Computed values

Task: estimate the r2SCAN on HSE06 geometries result for Be on Ga's site next to a vacancy of Ga in beta-Ga2O3 in C2/m (charge -1, spin 1/2, on the Ga site with 4 O at a mean 1.84 Å and the Ga site with 6 O at a mean 2.00 Å, about C1 symmetry, nucleus: Be with 3 O at 1.54 to 1.61 Å, part of the defect, 4.51 Å from the atom with the most spin) (remark: this charge is never the stable one; the ground state is unsure).
Answer: isotropic ⁹Be hyperfine coupling a 0.02 MHz, axial ⁹Be hyperfine coupling b (A∥ = a + 2b) -0.18 MHz, quadrupole coupling eQVzz/h of ⁹Be 1.94 MHz and net spin on the atom (in its Voronoi cell) 0.000 electrons

Task: estimate the r2SCAN on HSE06 geometries result for a beryllium dopant on a silicon site (Be_Si) in 4H-SiC (4H polytype, charge -1, spin 1/2, on the hexagonal site of Si, about Cs symmetry, nucleus: Be with 3 C at 1.82 to 1.83 Å, part of the defect, 2.29 Å from the atom with the most spin).
Answer: isotropic ⁹Be hyperfine coupling a 3.35 MHz, axial ⁹Be hyperfine coupling b (A∥ = a + 2b) -1.30 MHz, quadrupole coupling eQVzz/h of ⁹Be 1.63 MHz and net spin on the atom (in its Voronoi cell) 0.047 electrons

Task: estimate the HSE06 result for the beryllium–magnesium complex (Be_C–Mg_C) in cubic diamond (C) (charge 0, spin 1, about C3v symmetry, nucleus: Be with 6 C at 1.63 to 1.89 Å and 1 Mg at 1.90 Å, part of the defect, 3.47 Å from the atom with the most spin).
Answer: isotropic ⁹Be hyperfine coupling a 0.59 MHz, axial ⁹Be hyperfine coupling b (A∥ = a + 2b) -0.12 MHz, quadrupole coupling eQVzz/h of ⁹Be 1.91 MHz, field-gradient asymmetry η 0.00, net spin on the atom (in its Voronoi cell) 0.004 electrons and net s spin on the atom (in its PAW sphere) -0.001 electrons